Y5NiGa2 (Pbam) by DFT-r2SCAN → real part of the dielectric function at 633 nm -4.4, imaginary dielectric function ε_2(633 nm) 16
orthorhombic Sr3Ag2In9 (Immm, no. 71) by DFT-r2SCAN → cell volume per atom 26.4 Å3/atom
monoclinic La8IrIn2 (C2/m, no. 12) by DFT-r2SCAN → EFG V_zz (In) -6.15 ×10²¹ V/m², In quadrupolar asymmetry parameter η_Q 0.84, absolute value of the nuclear quadrupole coupling constant of indium 115 MHz, position of the highest-frequency peak in the indium NQR spectrum 18.0 MHz
triclinic C11H12Cl2 (P-1, no. 2) by r²SCAN+rVV10 → slope of E_g versus pressure -116 meV/GPa, theoretical band gap volume deformation potential 1.24 eV, theoretical dE_g^dir/d ln V 1.18 eV, bulk modulus 10.7 GPa
orthorhombic CaMgPtIn (Amm2, no. 38) by DFT-r2SCAN → theoretical energy gap including spin-orbit interaction 0.00 eV
orthorhombic Y3Zn9Ga2 (Immm, no. 71) by DFT-r2SCAN → formation energy from the elements -0.41 eV atom⁻¹
monoclinic TiPt8Cu2 (C2/m, no. 12) by DFT-r2SCAN → EFG V_zz (Ti) 0.91 ×10²¹ V/m², Ti quadrupolar asymmetry parameter η_Q 0.82, absolute value of the nuclear quadrupole coupling constant of titanium 5.46 MHz, position of the highest-frequency peak in the titanium NQR spectrum 1.09 MHz, EFG V_zz (Cu) -0.82 ×10²¹ V/m², Cu quadrupolar asymmetry parameter η_Q 0.94
trigonal ZnMnSe2 (P3m1, no. 156) by DFT-r2SCAN → Weiss temperature θ_W -498 K